Calculated properties

[r²SCAN] Ca12Al14O33 in I-4: calculated band gap E_g = 2.3 eV; vs measured: Ca12Al14O33 (I-43d): band gap = 6.5 eV (undoped insulator, to cage conduction band)
[r2SCANh] PbTeSe3 in P21/c: calculated band gap E_g = 1.8 eV